Simulation summary

| crystal | space group | functional | K0 [GPa] |
|---|---|---|---|
| Nb2TaSiGe5 | C2, monoclinic | r2SCAN meta-GGA | 162 |
| VFeCoPd | Pmmm, orthorhombic | PET-OMat-S (machine-learned potential) | 160 |
| Be3HgSe4 | P-43m, cubic | DFT (PBEsol) | 71 |
| AgBC4N4 | P-43m, cubic | HSE06 hybrid DFT | 33 |